Computed values

Compound	Symmetry	Case	Theory	Remark	E_vac − E_VBM [eV]	expt.
CaZn2OS2	P3m1	(11-20) surface	DFT-r2SCAN	-	5.71	-
In2TeS5	Pnma	(100) surface	r²SCAN+rVV10	-	5.98	-
V4Nb6TiO14	#15	(001) slab	r²SCAN+U	-	2.80	-
ordered In0.2Ga0.4Al0.4Sb	#5	(20-1) slab	DFT-r2SCAN	-	4.88	-
zirconium tungstate (ZrW2O8)	#15	(001) slab	DFT-r2SCAN	-	8.31	-
calcium peroxide (CaO2)	#15	(10-1) slab	DFT-r2SCAN	-	5.24	-
AlCdSiAs3	#9	(010) slab	DFT-r2SCAN	-	5.33	-
InAl2BiSb2	P-4m2	(116) surface	r²SCAN+rVV10	-	4.79	-
bixbyite indium oxide	-	(111) slab	DFT-r2SCAN	-	6.44	In2O3 (Ia-3): ionisation energy = 8.15 eV
Al3Ge10P3	#25	(010) slab	r²SCAN+rVV10	-	4.64	-
SnONH	#160	(11-20) slab	r²SCAN+rVV10	-	6.08	-
HfBa2O4	#139	(001) slab	DFT-r2SCAN	-	3.82	-
AuTlS2	#122	(100) slab	r²SCAN+rVV10	-	4.95	-
InBiS3	#62	(001) slab	DFT-r2SCAN	-	6.17	-
pyrochlore Sc2Si2O7	Fd-3m	(110) surface	r²SCAN+rVV10	-	6.40	-
Sn2Rb2O3	#166	(0001) slab	DFT-r2SCAN	-	2.71	-
BeLiNaF4	#82	(001) slab	DFT-r2SCAN	-	9.08	-
orthorhombic gallium(III) selenide	-	(130) slab	r²SCAN+rVV10	-	6.26	-
Al2KGeAs	#14	(100) slab	r²SCAN+rVV10	-	1.16	-
BaGe2B6	#160	(11-20) slab	DFT-r2SCAN	-	4.33	-
PrRb2SbSe4	#11	(101) slab	r²SCAN+rVV10	4f levels left out	4.30	-
PtSn2O6	P42/mnm	(110) surface	DFT-r2SCAN	-	6.91	-
ordered AlSb0.5As0.5	#122	(110) slab	DFT-r2SCAN	-	5.33	-
HfSi2O6	#15	(110) slab	DFT-r2SCAN	-	7.21	-
PdBe2Se3	#131	(116) slab	DFT-r2SCAN	-	5.95	-
ordered Cd0.5Zn0.5I2	#218	(110) slab	DFT-r2SCAN	-	6.67	-
BiMg2NaSe	#14	(100) slab	r²SCAN+rVV10	-	3.38	-
BaLi4Se3	#166	(10-14) slab	r²SCAN+rVV10	-	4.69	-
β-MnTe2O5	-	(001) slab	r²SCAN+U	-	4.44	-
BiRbCs2Te3	#198	(100) slab	r²SCAN+rVV10	-	4.11	-
AuFeO2	#166	(01-12) slab	r²SCAN+U	-	5.07	-
NaCuMgSiS4	Pc	(010) surface	DFT-r2SCAN	-	5.51	-